Crystal & System & Method & Remark & Bader charge of the Na atom in charge state -1 [e] \\
\hline
stibnite Sb2S3 & Na interstitial defect (Na_i) & r2SCAN+rVV10 & this charge state isn't settled & 0.83 \\